[RPBE on r2SCAN geometries] Sn_i in amorphous Ru50Ta50, geometry-optimized from the largest cavities, site average (remark: the same calculation in r2SCAN missed its lab check; a learned potential made the glass; other atoms move most in some hops; some hops end in hardly any well; single hops understate the barrier to diffusion): lowest barrier for a single hop = 1.55 eV
[PBEsol on r2SCAN geometries] Cu_i in amorphous Ta50N32O18, geometry-optimized from the largest cavities, site average (remark: the same calculation in r2SCAN missed its lab check; a learned potential made the glass; the glass settled further at some sites; single hops understate the barrier to diffusion): lowest barrier for a single hop = 0.73 eV, E_sol at the TS of the minimum-barrier hop (vs. bulk Cu) = 1.73 eV
[DFT-r2SCAN] Mo_i in amorphous WSi2, geometry-optimized from the largest cavities, site average (remark: this method missed its lab check; a learned potential made the glass; single hops understate the barrier to diffusion): lowest barrier for a single hop = 1.25 eV, E_sol at the TS of the minimum-barrier hop (vs. bulk Mo) = 0.92 eV
[RPBE on r2SCAN geometries] vanadium interstitial in amorphous Ru50Ta50, geometry-optimized from the largest cavities, site average (remark: the same calculation in r2SCAN missed its lab check; a learned potential made the glass; single hops understate the barrier to diffusion): lowest barrier for a single hop = 1.22 eV
[RPBE on r2SCAN geometries] Ru_i in amorphous Cu50Ta50, geometry-optimized from the largest cavities, site average (remark: the same calculation in r2SCAN missed its lab check; a learned potential made the glass; other atoms move most in some hops; single hops understate the barrier to diffusion): lowest barrier for a single hop = 0.87 eV
[PBEsol on r2SCAN geometries] Sb_i in amorphous TaN, geometry-optimized from the largest cavities, site average (remark: the same calculation in r2SCAN missed its lab check; a learned potential made the glass; single hops understate the barrier to diffusion): lowest barrier for a single hop = 3.43 eV, E_sol at the TS of the minimum-barrier hop (vs. bulk Sb) = 4.91 eV